thermal ALD of NiAl on Al-terminated NiAl(100) from NiCl2, then AlH(CH3)2, doses: 10 Pa for 2 s then 100 Pa for 10 s, with 5 s purges by a mean-field microkinetic model on rev-vdW-DF2 (worse than guessing on published processes) (remark: this model missed its lab check; growth may be false or begin too cold, as the functionals may put it too far downhill; growth from the precursor alone may be false; saturation is unsure, as dense layers rebuild the surface; by-products leave only because the model's crowding weakens their binding; the cycles deposit an excess of the co-reactant's metal, off the film's composition, with solid C favoured; the amount may depend on the film's assumed reach; the co-reactant alone keeps depositing its own metal; growth may be false, as a reactant would probably just condense) → net Al growth per cycle (200 °C) 54000 atoms/nm², net Ni growth per cycle (200 °C) 21 atoms/nm²
thermal ALD of CuAl on Al/Cu-terminated η2-CuAl(001) (axes b < c < a) from Cu(dmap)2, then Al(N(CH3)2)3, then H2, doses: 10 Pa for 2 s then 100 Pa for 10 s then 100 Pa for 10 s, with 5 s purges, dmap: 1-dimethylamino-2-propoxide by a mean-field microkinetic model on rev-vdW-DF2 (worse than guessing on published processes) (remark: this model missed its lab check; growth from the precursor alone may be false; the precursor already loosens a ligand as it lands; the model has no sink for the precursor's carbon, so any that stays limits growth; saturation is unsure, as dense layers rebuild the surface; by-products leave only because the model's crowding weakens their binding; unlimited, CVD-like growth from an endless supply of gas, off the film's composition, with solid C favoured; the co-reactant alone keeps depositing its own metal; the cycles swing, perhaps falsely, and their mean is taken) → net Al growth per cycle (200 °C) 6.6 atoms/nm², net Cu growth per cycle (200 °C) 0.93 atoms/nm²
thermal (non-plasma) ALD of ZrAl3 on Al-terminated ZrAl3(110) with the D0₂₃ structure, using ZrI4, AlCl3 and H2 in sequence, doses: 10 Pa for 2 s then 100 Pa for 10 s then 100 Pa for 10 s, with 5 s purges by a mean-field microkinetic model on RPBE//rev-vdW-DF2 (worse than guessing on published processes) (remark: this model missed its lab check; no growth of ZrAl3; that may be false, as this functional puts deposition too far uphill) → net Al growth per cycle (100 °C) 0.00 atoms/nm², net Zr growth per cycle (100 °C) 0.00 atoms/nm², net Al growth per cycle (200 °C) -0.013 atoms/nm², net Zr growth per cycle (200 °C) 0.00 atoms/nm²
thermal ALD of CuAl2 on Al/Cu-terminated θ-CuAl2(101) from Cu(dmap)2, then Al(N(CH3)2)3, then H2, doses: 10 Pa for 2 s then 100 Pa for 10 s then 100 Pa for 10 s, with 5 s purges, dmap: 1-dimethylamino-2-propoxide by a mean-field microkinetic model on RPBE//rev-vdW-DF2 (worse than guessing on published processes) (remark: this model missed its lab check; the precursor already loosens a ligand as it lands; the model has no sink for the precursor's carbon, so any that stays limits growth; saturation is unsure, as dense layers rebuild the surface; no growth of CuAl2, with solid Al2O3 favoured; that may be false, as this functional puts deposition too far uphill) → net Al growth per cycle (300 °C) 0.00 atoms/nm², net Cu growth per cycle (300 °C) 0.00 atoms/nm²
thermal ALD of RuAl on Al-terminated RuAl(100) from Ru(EtCp)2, then AlH3(N(CH3)3), doses: 10 Pa for 2 s then 100 Pa for 10 s, with 5 s purges by a mean-field microkinetic model on r²SCAN+rVV10//rev-vdW-DF2 (worse than guessing on published processes) (remark: this model missed its lab check; depends on steps whose barriers are unknown; the model has no sink for the precursor's carbon, so any that stays limits growth; the cycles deposit an excess of the co-reactant's metal, with solid Al4C3 favoured; the co-reactant alone keeps depositing its own metal) → net Al growth per cycle (400 °C) 1600 atoms/nm², net Ru growth per cycle (400 °C) 0.00 atoms/nm²
thermal ALD of CoAl on Al/Co-terminated CoAl(110) from Co(acac)3, then Al(CH3)3, then H2, doses: 10 Pa for 2 s then 100 Pa for 10 s then 100 Pa for 10 s, with 5 s purges, acac: acetylacetonate by a mean-field microkinetic model on RPBE//rev-vdW-DF2 (worse than guessing on published processes) (remark: this model missed its lab check; the model has no sink for the precursor's carbon, so any that stays limits growth; no growth of CoAl; that may be false, as this functional puts deposition too far uphill) → net Al growth per cycle (100 °C) 0.00 atoms/nm², net Co growth per cycle (100 °C) 0.00 atoms/nm²
thermal ALD of IrAl on Al/Ir-terminated IrAl(110) from Ir(EtCp)(cod), then Al(CH3CH(CH2)CH3)3, doses: 10 Pa for 2 s then 100 Pa for 10 s, with 5 s purges, cod: 1,5-cyclooctadiene by a mean-field microkinetic model on rev-vdW-DF2 (worse than guessing on published processes) (remark: this model missed its lab check; the model has no sink for the precursor's carbon, so any that stays limits growth; no growth of IrAl, with solid C favoured; that may be false, as this functional puts deposition too far uphill) → net Al growth per cycle (400 °C) 0.0077 atoms/nm², net Ir growth per cycle (400 °C) 0.00 atoms/nm²
thermal ALD of Ni2Al3 on Al-terminated Ni2Al3(10-11) from Ni(dmap)2, then Al(CH3)2Cl, then H2, doses: 10 Pa for 2 s then 100 Pa for 10 s then 100 Pa for 10 s, with 5 s purges, dmap: 1-dimethylamino-2-propoxide by a mean-field microkinetic model on optB88-vdW//rev-vdW-DF2 (worse than guessing on published processes) (remark: this model missed its lab check; growth from the precursor alone may be false; the precursor already loosens a ligand as it lands; the model has no sink for the precursor's carbon, so any that stays limits growth; saturation is unsure, as dense layers rebuild the surface; self-limited growth, with solid C favoured; the amount may depend on the film's assumed reach) → net Al growth per cycle (300 °C) 8.6 atoms/nm², net Ni growth per cycle (300 °C) 7.4 atoms/nm²